Simulation summary

crystal	symmetry	theory	result
orthorhombic Ti2Nb3Ge3	Cmcm, #63	r²SCAN	formation energy per atom -0.61 eV atom⁻¹
monoclinic Sr5LaTe6	C2/m, #12	r2SCAN+rVV10	mean Sr Bader volume 20.6 Å³; mean La Bader volume 24.8 Å³; mean Te Bader volume 51.1 Å³
Sr2PdPt4As3	P-4m2	r²SCAN	reflectance at 450 nm 48 %; reflectance at 550 nm 49 %; reflectance at 633 nm 45 %; reflectance at 650 nm 44 %
tetragonal CsMnIn2Cl5	I4/mcm, #140	r2SCAN+U+rVV10	energy separation to the next valence band of the same spin 0.00 eV